r2SCAN with spin-orbit coupling, ΔSCF predicts that ScLiCs2Br6 in P-3m1 (ion: Bi3+) has a Stokes shift ΔS for Bi³⁺ ions of 0.22 eV.
r2SCAN with spin-orbit coupling, ΔSCF predicts that LuNa3Br6 in C2 (ion: Bi3+) has a Stokes shift ΔS for Bi³⁺ ions of 0.29 eV.